Simulation summary

compound & space group & system & method & remark & atomic RMSD from ideal lattice sites [Å] & ε₁,max over all cells, relative to the perfect crystal at equal volume, ±2 points [%] \\
\hline
Mo & Im$\bar{3}$m & random distribution of Ga on the Mo sublattice, 12.0 defects per 100 lattice sites & PBEsol & - & 0.05 & 0.2 \\
RuAl & Pm$\bar{3}$m & random distribution of Ti on the Al sublattice, defect-to-lattice-site ratio 2.8:100, corresponding to 6% of the aluminum positions & PBEsol & - & 0.01 & 0.1 \\
Ta & Im$\bar{3}$m & random distribution of W on the Ta sublattice, 6.0 defects per 100 lattice sites & PBEsol & - & 0.03 & 0.3 \\
NiSi & Pnma & random distribution of Zn on the Si sublattice, defect-to-lattice-site ratio 12.0:100, corresponding to 24% of the silicon positions & PBEsol & a cell changed shape, which a film might not allow & 0.14 & 8.8 \\